DFT results

* RbCdIrBr4Cl2 [C2]: HSE06 average distance between Cl and its 2 nearest neighbours 2.512 Å, average distance between Br and its 2 nearest neighbours 2.633 Å
* Rb2LuGaBrCl5 [P1]: PBEsol average distance between Cl and its 2 nearest neighbours 2.741 Å
* RbGaGeBr5Cl [P1]: PBEsol average distance between Cl and its 2 nearest neighbours 2.534 Å
* Ga4Br3Cl [Cm]: rVV10 average distance between Cl and its 2 nearest neighbours 2.472 Å, average distance between Br and its 2 nearest neighbours 2.609 Å
* CsRbLi2Br3Cl [Amm2]: HSE06 average distance between Cl and its 2 nearest neighbours 2.445 Å
* La2Br4ICl [Amm2]: PBEsol average distance between Cl and its 2 nearest neighbours 2.787 Å
* RbCdYBr5Cl [P1]: HSE06 average distance between Cl and its 2 nearest neighbours 2.668 Å
* Ag4Br2I5Cl [Cm]: r2SCAN+D3(BJ) average distance between Cl and its 2 nearest neighbours 2.486 Å, average distance between I and its 2 nearest neighbours 2.791 Å
* Rb2LuGaBr3Cl3 [P1]: PBEsol average distance between Cl and its 2 nearest neighbours 2.738 Å